Calculated properties

rev-vdW-DF2 predicts that the band of the antisymmetric N-C stretch of CH3 bonded to N (mixed with the rock of CH3 bonded to N; one mode per cell) at the reacting site after the step SiMe3(NMe2) → SiMe3* + NMe2* on fully dehydroxylated α-quartz SiO2(0001) (siloxane-terminated) (supercell cross-section 1.4 nm²) (remark: not checked against measurements; the product may have lower forms) has an infrared intensity per cell for polarization perpendicular to the surface of 0.1 km/mol.